First-principles data

atomic N adsorbed on fluorinated rutile SnO2(110), with 4.7 terminal F and 4.7 bridging F per nm², coverage 0.78 per nm² by ωB97M-V//r²SCAN+rVV10 (remark: not checked against measurements; depends on the slab's thickness; at best metastable, as a reacted form is lower in r2SCAN+rVV10) → E_ads (negative for stable adsorption) -0.09 eV, adsorption energy referenced to half a gas-phase N2 molecule 4.92 eV
PF3 on Ir(111) with 5.6 preadsorbed CO per nm², A = 1.61 nm² by RPBE//rev-vdW-DF2 (remark: the same calculation in rev-vdW-DF2 missed its lab check on clean surfaces) → adsorption energy (negative values indicate binding) -1.01 eV
BuSH adsorbed on bare cubic TaN(100), distorted, non-dissociative adsorption, θ = 0.65 nm⁻² by rev-vdW-DF2 (remark: the same calculation in r2SCAN+rVV10 missed its lab check; the thin slab distorts; the surface is metastable, as it has a lower form) → E_ads (negative for stable adsorption) -1.25 eV
hexafluorobutadiene adsorbed on bare β-Ga2O3(010), non-dissociative adsorption, θ = 0.73 nm⁻² by RPBE-D3//r²SCAN+rVV10 (remark: not checked against measurements; the surface is metastable, as it has a lower form; at best metastable, as a reacted form is lower in r2SCAN+rVV10; a bond of the surface opens) → E_ads (negative for stable adsorption) -1.66 eV
HNMe2 adsorbed on β-Si3N4(0001) with 6.0 NH2 and 6.0 NH per nm², non-dissociative adsorption, θ = 0.67 nm⁻² by HSE06-D3//r²SCAN+rVV10 (remark: not checked against measurements) → E_ads (negative for stable adsorption) -0.41 eV
SOCl2 adsorption complex on fully NH-terminated TiN(111), the NH sitting in the following N layer positions, non-dissociative adsorption, θ = 1.08 nm⁻² by vdW-DF2 (remark: not checked against measurements; an idealized termination; at best metastable, as a reacted form is lower in r2SCAN+rVV10; a bond of the surface opens) → E_ads (negative for stable adsorption) -2.32 eV
AlMe2Cl adsorbed on AlN(0001), with OH on three in four of the top Al atoms and H2O on the rest, non-dissociative adsorption, θ = 1.00 nm⁻² by rev-vdW-DF2//r²SCAN+rVV10 (remark: not checked against measurements; the slab has an unscreened polarization field; counts from the monomer, though the vapour can be largely dimers; the surface is metastable, as it has a lower form) → E_ads (negative for stable adsorption) -1.58 eV
SiCl4 on α-quartz SiO2(0001) with 9.7 geminal silanols per nm², non-dissociative adsorption, θ = 0.70 nm⁻² by r²SCAN+rVV10 (remark: this method missed its lab check) → E_ads (negative for stable adsorption) -0.37 eV
IrF4 on the mixed aluminum/iridium-terminated IrAl (110) surface by r²SCAN+rVV10//rev-vdW-DF2 (remark: the same calculation in rev-vdW-DF2 missed its lab check) → adsorption energy (negative values indicate binding) -5.12 eV, formation energy (reference species: Ir(s), HF(g), H2(g)) -0.50 eV
adsorbed I atom on the Si-terminated TiSi(210) surface (b < c < a) by rev-vdW-DF2 (remark: this method missed its lab check) → adsorption energy (negative values indicate binding) -2.72 eV, E_f (vs. HI(g), H2(g)) -1.59 eV
CH3 adsorbed on Si/Ti-terminated Ti5Si3(0001) by RPBE//rev-vdW-DF2 (remark: the same calculation in rev-vdW-DF2 missed its lab check; its magnetic state may differ from rev-vdW-DF2's; the program warned about an electronic state) → adsorption energy (negative values indicate binding) -2.50 eV, E_f (vs. CH4(g), H2(g)) -0.13 eV
TaCl5 adsorbed on fluorinated monoclinic HfO2(-111), with 18.3 F per nm², coverage 0.76 per nm², intact by rev-vdW-DF2//r²SCAN+rVV10 (remark: not checked against measurements; partly dissociated, with a bond stretched by over 18%; the surface is metastable, as it has a lower form; a bond of the surface opens) → E_ads (negative for stable adsorption) -1.01 eV